Formula & System & Functional & Remark & Result \\
\hline
α-cristobalite SiO2(101) with 4.9 single silanols per nm² & reaction O-HfCl3* + iPrOH → O-HfCl2(OiPr)* + HCl (co-reactant's ligand exchange; following O-H* + HfCl4 → O-HfCl3* + HCl; the grafted Hf is bonded to one O and one OH of the surface), 1.63 nm² cell & transition-state theory on HSE06-D3(BJ)//r²SCAN+rVV10 & r2SCAN+rVV10 missed its lab check on barriers; the products lie above the transition state & log10 of the surface reaction rate constant in s⁻¹, starting from the adsorbed state, at 400 °C 6.5 \\
clean Ge(001)-(2×1) apart from the reaction site & reaction H* + H* → H2(g) (recombinative desorption) at neighbouring atoms of two dimers in one row (Ge-H and Si-H), in-plane supercell area 2.56 nm² & transition-state theory on RPBE//r²SCAN+rVV10 & r2SCAN+rVV10 missed its lab check on barriers & log10 k (k in s⁻¹) at 300 °C 0.4; log10 k (k in s⁻¹) at 400 °C 2.3; log10 k (k in s⁻¹) at 500 °C 3.7 \\
slab of Si(100)-(2×1) with one NH₂ and one H bonded to every dimer, NH₂ lining one side of the row and H the other & etch step (*Si)2(*SiH)Si(NH2) + HF(g) + H2O(g) → (*Si)2SiF(NH2) + *SiH2 + H2O(g) (HF breaking the Si-Si dimer bond, with H2O as the proton's relay), A_cell = 1.18 nm² & transition-state theory on r²SCAN+rVV10 & this method missed its lab check on barriers & log10 k (k in s⁻¹, reaction from the adsorbed state, 25 °C) -18.6; log10 k (k in s⁻¹, reaction from the adsorbed state, 250 °C) -5.4; log10 k (k in s⁻¹, reaction from the adsorbed state, 600 °C) 1.7 \\